tetragonal CuAg2PS4 in I-4, no. 82, (0 0 1) face, terminated by Cu (out of AgCu), with 2 S beneath, from the bulk band edges by HSE -> electron affinity χ 3.50 eV
CuGaSeS in I212121, (110) surface, ending in CuGaS2 over CuGaSe2, from the bulk band edges by HSE -> electron affinity χ 4.10 eV
γ2-Al8Mn5 in R3m, no. 160, (02-21) face, Mn-terminated, with 2 Al (out of 3 Al) and 2 Al beneath and, on the other side, Mn-terminated, with Al (out of 3 Al) and 2 Mn beneath by r²SCAN -> mean E_surf 1.62 J/m2, mean tensile surface stress averaged over in-plane directions 1.1 N/m
monoclinic InSe in C2/m, In vacancy by HSE (remark: further charges may be stable) -> E(+1/+3) - E_VBM 0.16 eV, E_CBM - E(+1/+3) 1.41 eV, E(-1/+1) - E_VBM 0.47 eV, E_CBM - E(-1/+1) 1.11 eV, E(-2/-1) - E_VBM 0.80 eV, E_CBM - E(-2/-1) 0.77 eV